According to PBEsol with a finer k-mesh on r²SCAN+rVV10 geometries, a shorted capacitor of polar (Pca21) Hf0.5Zr0.5O2 (001) between NbN(110) electrodes (8 cation planes thick, ordered alloy, rock-salt NbN strained to fit the film, abrupt single-domain model, polarization counted from cubic fluorite) (remark: the same calculation in HSE06 missed its lab check) has an electron barrier (interface that the polarization points toward) of 0.26 eV.
According to HSE06 band edges on the r²SCAN+rVV10 line-up, a shorted capacitor of polar (Pca21) Hf0.5Zr0.5O2 (001) between W(110) electrodes (8 cation planes thick, ordered alloy, bcc W strained to fit the film, single domain, polarization counted from cubic fluorite, with Sn in place of all the outermost cations at its top interface, polarized toward the top interface) (remark: this method missed its lab check; an interface reacted) has an electron barrier (interface that the polarization points away from) of 2.24 eV, an electron barrier (interface that the polarization points toward) of 2.83 eV, a hole barrier (interface that the polarization points away from) of 3.60 eV and a hole barrier (interface that the polarization points toward) of 3.01 eV.